{"compound": "low-density a-InGaZnO4 (ρ = 5.24 g/cm³)", "system": "O atom (bonded to 1 In, 1 Ga and 1 Zn at 1.83 to 2.05 Å), defect-free, quenched sample 3", "method": "HSE06 on r2SCAN geometries", "remark": "such values missed their lab check; a learned potential made the glass", "¹⁷O QCC (C_Q) [MHz]": 5.10}